First-principles data

Q: What does HSE06 give for a substitutional Na impurity at the Al site (NaAl) in Ga₃AlP₄ (P-43m, No. 215) (atomically ordered alloy)?
A: The PL band width W(300 K) for electron capture by the -1 state is 0.31 eV.

Task: estimate the DD-RSH-CAM result for a substitutional W impurity at the B site (WB) in Al₇BN₈ (Cm, No. 8) (atomically ordered alloy).
Answer: PL band width W(300 K) for electron capture by the +2 state 0.69 eV

Task: estimate the DD-RSH-CAM result for the C interstitial (Cᵢ) in GaAl₃P₄ (P-43m, No. 215) (atomically ordered alloy) (remark: a lower state may be missing; this method missed its lab check on levels).
Answer: PL band width W(300 K) for electron capture by the +1 state 0.40 eV